We ran HSE06 on r2SCAN+rVV10 geometries on zinc-blende-type Al0.67Sc0.33N alloyed with Ca and Hf at cation fractions of 4.17% and 4.17%, respectively (stress-free, one quasi-random Al28Sc16Hf2Ca2N48 cell) (remark: this method missed its lab check) and found that its calculated band gap E_g (counting any defect levels) is 3.50 eV. When Pca2₁ ZrO2 with Ba on 3.12% and W on 3.12% of the cation sites (stress-free, one quasi-random Zr30BaWO64 cell, single domain, axis 1 the long one and 3 along the polarization as counted from fluorite) is calculated with PBEsol (remark: not checked against measurements), the film piezoelectric modulus d33,f under substrate clamping, along c is -5.79 pm/V. We ran HISS on Mg on Si's site next to interstitial C in 4H-SiC in P63mc (on the quasi-cubic site of Si, net spin 0 μB at charge 0 and 1 μB at charge -1) (remark: this method missed its lab check) and found that its (0/-) charge transition level above the VBM is 2.13 eV and its (0/-) charge transition level below the CBM is 1.55 eV. We ran PBEsol on HSE06 geometries on the Sr_Hf-Y_Hf complex in o-hafnia in Pca21 (charge 0, spin 1/2, about C1 symmetry, nucleus: Hf with 7 O at 2.06 to 2.27 Å, 2.1 Å from the atom with the most spin) (remark: a lower, rearranged state exists; the electron may be partly the host's own; the isotropic part lacks core polarization) and found that its isotropic hyperfine coupling constant of ¹⁷⁷Hf is -15.1 MHz and its ¹⁷⁷Hf dipolar HFC A_dip (A∥ = A_iso + 2A_dip) is -0.44 MHz. When C on P's site next to P on In's site in zinc-blende InP in F-43m (charge 0, spin 1/2, about Cs symmetry, nucleus: C with 1 P at 1.79 Å and 3 In at 2.32 to 2.35 Å, part of the defect, 3.82 Å from the atom with the most spin) is calculated with r2SCAN on HSE06 geometries, the Voronoi spin population of the atom is 0.055 electrons. When the reaction GeH4(g) + NH2* → NH(GeH3)* + H2(g) (exchange with a surface group; the two bonds swap partners) at a surface Ga atom on otherwise adsorbate-free GaN(10-10) surface (a neighbouring N bears H, 1.32 nm² cell) is calculated with RPBE//r2SCAN+rVV10 (remark: not checked against measurements), the adsorption energy before reaction, E(adsorbed) − E(separated) is 0.02 eV, the energy change on going from the separated reactants to the separated products is 0.24 eV, the product-complex energy relative to the separated reactants (products adsorbed, not yet desorbed) is 0.30 eV and the energy of desorption of the gaseous product is -0.06 eV. When atomic O on the N-terminated ε-TaN(10-11) surface (the most weakly bound atom of an adsorbed layer of 4.8 O atoms/nm² (4 per cell), with the others left on the surface, most stable site) is calculated with rev-vdW-DF2, the vertical position of O above the clean surface's outermost atoms is 0.15 Å, the closest oxygen–tantalum contact distance is 2.03 Å, the distance from the O atom to its nearest O neighbor is 2.42 Å, the closest oxygen–nitrogen contact distance is 2.43 Å, the distance d_O–O to the nearest neighbouring O of the overlayer is 2.42 Å and the Bader charge on O is -1.12 e. We ran r2SCAN on hafnium diboride (HfB2) in P6/mmm (AlB2-type structure, in shear on (10-10) along [-12-10], other stresses relaxed) and found that its length of the most stretched B–B bond at 0% shear strain is 1.811 Å, its length of the most stretched B–B bond at 1.4% shear strain is 1.824 Å, its length of the most stretched B–B bond at 3.5% shear strain is 1.844 Å, its length of the most stretched B–B bond at 7% shear strain is 1.880 Å, its length of the most stretched B–B bond at 10.5% shear strain is 1.922 Å and its length of the most stretched B–B bond at 14% shear strain is 1.982 Å. When tetragonal La:HfO2 (space group P42/nmc) with 6.25% La on the cation sublattice, 1.56% compensating vacancies on the O sublattice and sequential dopant filling of adjacent cation layers perpendicular to the polar phase's c axis (stress-free, Hf30La2O63 cell) is calculated with LDA (remark: not checked against measurements; the tetragonal cell is distorted, and is tetragonal only on average), the one third of the trace of the optical dielectric tensor is 5.17. We ran PBEsol on HSE06 geometries on the Al_Si-P_Si complex in sinoite (disilicon dinitride oxide) (charge -1, spin 1/2, about C1 symmetry, nucleus: Al with 1 O at 1.78 Å and 3 N at 1.82 to 1.84 Å, part of the defect, 2.9 Å from the atom with the most spin) (remark: this charge is never the stable one) and found that its ²⁷Al nuclear quadrupole coupling constant (NQCC) is 5.87 MHz and its Voronoi spin population of the atom is 0.004 electrons. We ran HSE06 on Os_Zn in zinc oxide (ZnO) (charge +3, spin 1/2, about Cs symmetry, nucleus: Zn with 3 O at 1.89 to 1.97 Å, 3.11 Å from the atom with the most spin) (remark: the isotropic part lacks core polarization) and found that its smallest-magnitude principal value of the ⁶⁷Zn hyperfine tensor is 12.3 MHz, its middle ⁶⁷Zn A-tensor principal value (ordered by magnitude) is 12.7 MHz and its ⁶⁷Zn principal hyperfine coupling constant (largest in magnitude) is 14.2 MHz. When P bound to the Pt vacancy in platinum dialuminide (PtAl2) in Fm-3m (P next to 8 Al) is calculated with r2SCAN, the Bader charge on P is -2.57 e and the P Bader volume is 30.4 Å³. We ran r2SCAN+rVV10 on the band of the Ge-H stretch of GeH3 bonded to Si (4 modes per cell) at the reacting site after the step Ge2H6(g) → GeH3* + GeH3* (at two top atoms that face each other across a trough (bare Si and bare Si)) on otherwise H-passivated (110) surface of Si (1.3 nm² cell) (remark: the product may have lower forms) and found that its harmonic vibrational frequency (intensity-weighted average) is 2135 1/cm, its Morse-corrected vibrational frequency is 2058 1/cm and its harmonic frequency with H replaced by D is 1518 1/cm. We ran PBEsol on the band of the bend of OH bonded to Si (the lower in wavenumber of 2 such; 2 modes per cell) at the reacting site before the step O-H* + O-HfCl3* → (O)2HfCl2* + HCl (earlier: HfCl4 binds at O-H and loses Cl as HCl) on amorphous SiO2 with 4.1 OH per nm² (1.5 nm² cell) (remark: not checked against measurements; one small patch, and a learned potential made the glass) and found that its surface-normal component of the infrared intensity per cell is 18 km/mol. When antipolar o-Hf0.5Zr0.5O2 (Pbca) with 3.12% Ba cation substitution compensated by 1.56% vacancies on the O sublattice (clamped to the polar phase's (001) plane at 0% biaxial strain, in its own lowest orientation, one quasi-random Zr16Hf15BaO63 cell) is calculated with r2SCAN+rVV10, the Ba effective coordination number is 7.3, the mean bond distance of Ba to its bonded neighbours is 2.624 Å, the Hf effective coordination number is 6.7, the mean bond distance of Hf to its bonded neighbours is 2.131 Å, the Zr effective coordination number is 6.7 and the mean bond distance of Zr to its bonded neighbours is 2.149 Å. When the Na_Ca-Y_Ca complex in calcium fluoride (CaF2) in Fm-3m (in its lowest form at each charge) is calculated with HSE06 (remark: not checked against measurements), the defect relaxation volume in charge state +1 at E_F = E_VBM is 2.4 Å³ and the charge-state +1 relaxation volume, Fermi level pinned to the conduction band edge is 14.6 Å³. We ran LAK on r2SCAN geometries on a Ga atom (bonded to 4 O; 1.76 Å from the defect) at an O vacancy (charge +2; the missing O was bonded to 3 Ga; nearest metals Ga at 1.7 Å, Ga at 2.0 Å, Ga at 2.8 Å, Ga at 3.3 Å and Ga at 3.3 Å) in Ga2O3 in the amorphous state (remark: such values missed their lab check; a learned potential made the glass; includes a lasting rearrangement of the glass; the sign means little, as η is near 1) and found that its C_Q(⁷¹Ga) is 15.1 MHz. When the loss of one H atom from adsorbed N2H4 to the Ru(10-15) surface, leaving NH2NH* and H*, at a NH precoverage of 8.9 per nm² (1.35 nm² cell) is calculated with harmonic transition-state theory on r2SCAN+rVV10//rev-vdW-DF2 (remark: the same calculation in rev-vdW-DF2 missed its lab check on clean surfaces' barriers; any barrier to entering the layer is left out), the log₁₀ of the reaction probability per gas-surface collision at 300 °C, without blocking by the layer is 0.0. When the reaction Si-H + CH3OH → Si-OCH3 + H2 of one molecule with one Si-H bond in amorphous hydrogenated silicon with 10 at.% hydrogen content (simulated as H12Si108) (at one 1.5 Å bond picked for a low transition state, with the attacked Si bonded to H at 1.50, Si at 2.35, Si at 2.45 and Si at 2.49 Å, and the leaving H to 1 Si) is calculated with rev-vdW-DF2 on r2SCAN+rVV10 geometries (remark: the same calculation in r2SCAN+rVV10 missed its lab check on reaction energies; a learned potential made the glass; some cells of the glass have a lower form; counted from a lower form of the glass), the reaction energy ΔE (from the isolated molecule and bare glass, byproduct released as gas, negative if favorable) is -0.80 eV. When the reaction N2* → 2 N* on Ir(211) precovered with 9.1 NH per nm² (1.09 nm² cell) is calculated with rev-vdW-DF2 (remark: this method missed its lab check on clean surfaces' barriers; the barrier may be too high, as the path starts above the reactants' lowest state), the activation barrier for the back reaction starting from separately adsorbed products is 0.91 eV, the E_TS relative to the gas-phase reactant is 2.15 eV and the transition-state destabilisation relative to the clean surface, both energies referenced to the gas (positive = less stable) is 1.64 eV. When the reaction Hf(NH3)CpCl3* → Hf(NH2)CpCl3* + H* on Hf/N-terminated HfN(100) is calculated with rev-vdW-DF2 (remark: this method missed its lab check; an adsorbate's ring lies on the surface, and has nearly left its metal; the barrier may be far too high, as the path may not begin at the reactant's lowest pose), the E_TS − E_IS, with the adsorbed reactant as initial state is 1.85 eV. When the reaction AlCpCl2* → AlCpCl* + Cl* on Al-terminated Ni2Al3(10-11) is calculated with rev-vdW-DF2 (remark: this method missed its lab check), the E_TS − E_IS, with the adsorbed reactant as initial state is 0.35 eV and the E_TS relative to the gas-phase reactant is -2.12 eV. We ran HSE06 on r2SCAN geometries on 4H-SiC:Ti (P63mc, [Ti] = 1.3×10²¹ cm⁻³, 2.78% of C sites) (periodic array of neutral dopants, site beside 4 Si (quasi-cubic), at the undoped r2SCAN lattice, site symmetry m, no spin-orbit coupling) (remark: not checked against measurements) and found that its energy shift on doping of the lowest component of the split conduction band minimum is -1.336 eV, its spectral weight carried by the lowest level arising from the conduction-band-edge splitting is 9 %, its ΔE_C on doping, 2nd-lowest sublevel of the split edge is -0.010 eV, its spectral weight of the first excited sublevel of the split conduction band minimum (CBM) is 55 %, its energy shift upon doping of the third-lowest level of the split conduction band minimum is 0.462 eV and its share of spectral weight in the third-lowest sublevel of the split CBM is 9 %. When an O atom (bonded to 3 In and 1 Ga; 3.85 Å from the defect) at an O vacancy holding one H (charge -1; as H on metal; the missing O was bonded to 1 In and 2 Zn; nearest metals Zn at 1.8 Å, Zn at 2.0 Å, In at 2.1 Å, In at 3.3 Å and Ga at 3.4 Å) in amorphous 3:1:2 indium-gallium-zinc oxide is calculated with r2SCAN (remark: not checked against measurements; a learned potential made the glass; it may ionize in a larger cell; metals trap two of the electrons, and in HSE06 such forms are almost never as stable as charge +1; without the cell's charged background, about 0.2 eV higher per unit of positive charge; with the core hole its sign may differ), the O 1s BE shift (initial state only) vs. mean O BE of the defect-free film is 0.05 eV and the O 1s binding energy shift without final-state effects, relative to the same atom in the absence of the defect is 0.09 eV. When the Be_C-Mg_C complex in carbon (C) in Fd-3m (charge -1, spin 1/2, about Cs symmetry, nucleus: C with 4 C at 1.49 to 1.55 Å, 1.49 Å from the atom with the most spin) is calculated with HSE06, the A_iso(¹³C) is -17.6 MHz, the ¹³C anisotropic hyperfine parameter b (A∥ = a + 2b) is 0.98 MHz, the Voronoi spin population of the atom is -0.004 electrons, the N_s↑ − N_s↓ in the atom's PAW sphere is -0.003 electrons and the p contribution to the site's PAW-sphere spin magnetisation is -0.009 electrons. When a Si atom (bonded to 2 H and 2 I) of intact adsorbed SiH2I2 on clean Si0.5Ge0.5(100)-p(2×2) with buckled dimers (coverage 0.82 per nm²) is calculated with HSE06 ΔSCF on r2SCAN+rVV10 geometries (remark: its lab check passed, but had no case like this; one random arrangement of the alloy; at best metastable, as a reacted form is lower; less sure, as electrons probably drifted into a level that the hole pulls down), the Si 2p3/2 BE (vs. E_vac of the adsorbate-free surface, one-point calibration to experiment) is 106.94 eV and the binding energy offset of the silicon 2p3/2 photoemission peak from the substrate's own peak is 2.71 eV. When a Ge atom (bonded to 2 Ge at 2.46 Å and 1 Si at 2.46 Å; 3.6 Å from the defect's centre; 4.7 Å into the Si0.5Ge0.5 from the interface) at a Si vacancy (charge -2; 2.1 Å into the Si0.5Ge0.5 from the interface) in a stack of coherent epitaxial Si0.5Ge0.5 film on Si(001) is calculated with r2SCAN ΔSCF on HSE06 geometries (remark: atoms' shifts narrowly missed their lab check; one small model of the interface), the ΔE_B(Ge 2p) with respect to the mean E_B inside the Si0.5Ge0.5 without the defect is -0.91 eV. We ran r2SCAN on an O atom (bonded to 1 In and 2 Ga; 3.87 Å from the defect) at interstitial H (charge -1; as a hydroxyl; nearest metals Ga at 2.2 Å, Zn at 2.4 Å, Zn at 2.5 Å, Ga at 2.5 Å and Zn at 2.6 Å) in amorphous In-Ga-Zn oxide (In:Ga:Zn = 1:2:1) (remark: such values missed their lab check; a learned potential made the glass; metals trap two of the electrons, and in HSE06 such forms are almost never as stable as charge +1; includes a lasting rearrangement of the glass) and found that its C_Q(¹⁷O) is 5.16 MHz and its asymmetry parameter η of the electric field gradient tensor is 0.68. We ran r2SCAN on HSE06 geometries on Ru_Ti in rutile titanium dioxide in P42/mnm (charge 0, spin 1, about D2h symmetry, nucleus: Ti with 6 O at 1.91 to 1.99 Å, 2.93 Å from the atom with the most spin, mean of 2 alike) and found that its Voronoi spin population of the atom is -0.005 electrons. We ran r2SCAN on a Ga atom (bonded to 4 O; 3.04 Å from the defect) at an O vacancy (charge +2; the missing O was bonded to 2 Ga and 1 Zn; nearest metals Ga at 2.2 Å, Zn at 2.5 Å, Ga at 2.9 Å, Ga at 3.0 Å and Ga at 3.2 Å) in amorphous 1:4:1 indium-gallium-zinc oxide (remark: such values missed their lab check; a learned potential made the glass; includes a lasting rearrangement of the glass) and found that its C_Q(⁷¹Ga) is -8.7 MHz and its asymmetry parameter η of the electric field gradient tensor is 0.37. When the etch step (*Ge)2(*GeBr)GeBr + H2O(g) → (*Ge)2(*GeBr)Ge(OH) + HBr(g) (H2O replacing Br) on Br-Ge(100) surface (2×1, 1 Br on each dimer atom) (1.28 nm² cell) is calculated with transition-state theory on HSE06-D3(BJ)//r2SCAN+rVV10 with a ωB97M-V cluster correction (remark: r2SCAN+rVV10 missed its lab check on barriers), the log10 of the rate of passage through the TS in s⁻¹ per free site from the gas-phase reactant at 1 Torr and 25 °C is -10.7, the log10 of the rate of passage through the TS in s⁻¹ per free site from the gas-phase reactant at 1 Torr and 250 °C is -5.3, the log10 of the rate of passage through the TS in s⁻¹ per free site from the gas-phase reactant at 1 Torr and 600 °C is -2.3, the log₁₀[k(25 °C)/s⁻¹] for reaction from the adsorbed complex is -7.5, the log₁₀[k(250 °C)/s⁻¹] for reaction from the adsorbed complex is 0.9 and the log₁₀[k(600 °C)/s⁻¹] for reaction from the adsorbed complex is 5.3. When the recoil ejection of Al from the surface of F/Al(100) at a coverage of 12.6 atoms/nm² (kick along the outward normal to the Al atom, which has 6 Al-F and 2 Al-Al bonds to the surface and lies 1.16 Å below the highest atom, 1.27 nm² cell at 0 K) is calculated with r2SCAN molecular dynamics (remark: not checked against measurements), the estimated outward kinetic energy of the ejected Al atom after a recoil of 13.11 eV is 0.09 eV, the estimated outward kinetic energy of the ejected Al atom after a recoil of 14.36 eV is 1.35 eV and the estimated outward kinetic energy of the ejected Al atom after a recoil of 18.11 eV is 4.57 eV.